Computed values

[rev-vdW-DF2] hydroxylated (101) face of α-cristobalite SiO2 with 4.9 OH nm⁻² present as single silanols, band of the O-H stretch of weakly hydrogen-bonded OH bonded to Si (the lower in wavenumber of 2 such; one mode per cell) at the reacting site before the step O-HfCl3* + glycol → O-HfCl2(OCH2CH2OH)* + HCl (earlier: HfCl4 binds at O-H and loses Cl as HCl), cell area 1.6 nm² (remark: such values missed their lab check in r2SCAN+rVV10): harmonic wavenumber = 3555 cm-1